{"formula": "AlGa2As3", "sg": "#156", "case": "(0001) biaxial strain, ε = +2.4%", "xc": "PET-OMAD-S+D3(BJ) (machine-learned potential)", "lowest optical-branch frequency at the BZ center (negative for an imaginary mode) [cm⁻¹]": 52.05}